EuS (space group Fm-3m) was studied in r²SCAN, where its electronic DOS in a window of about ±0.2 eV centered on the Fermi energy equals 1.308 states/eV per atom, its mean carrier speed at the Fermi energy equals 0.940 10⁵ m/s, its spin polarisation of the electronic states near the Fermi level equals 92.43 % and its maximum site-projected spin moment equals 6.501 μB.
Within RPBE, a (11-20) film of Li3InGa (about 9 Å thick) is found to have an electronic DOS in a window of about ±0.2 eV centered on the Fermi energy of 0.304 states/eV per atom.
Within PBE, CaGa2Sb2 (space group R-3m) is found to have an electronic DOS in a window of about ±0.2 eV centered on the Fermi energy of 0.072 states/eV per atom.
Within LDA, the (110) surface plane of CuIn4 (space group Ccce) (10.9 Å thick film) is found to have an electronic DOS in a window of about ±0.2 eV centered on the Fermi energy of 0.384 states/eV per atom.
MoP2 (molybdenum diphosphide) (space group Cmc21) was studied in LDA, where its electronic DOS in a window of about ±0.2 eV centered on the Fermi energy equals 0.174 states/eV per atom.
Within PBEsol, a thin film exposing the (001) face of MoFe2B4 (~12 Å thick, outermost Fe replaced by Co) is found to have an electronic DOS in a window of about ±0.2 eV centered on the Fermi energy of 0.562 states/eV per atom, a spin polarisation of the electronic states near the Fermi level of -19.60 % and a maximum site-projected spin moment of 0.739 μB.
The (010) surface plane of ZrNb3 (space group Cmmm) (4.8 Å thick film) was studied in PBEsol, where its electronic DOS in a window of about ±0.2 eV centered on the Fermi energy equals 1.486 states/eV per atom.
A thin film exposing the (100) face of Fe2Ni3 (≈7-Å-thick layer, film plane {211} in the underlying cubic frame, outermost Ni exchanged for Co) was studied in r²SCAN, where its electronic DOS in a window of about ±0.2 eV centered on the Fermi energy equals 0.904 states/eV per atom, its spin polarisation of the electronic states near the Fermi level equals -66.87 % and its maximum site-projected spin moment equals 3.069 μB.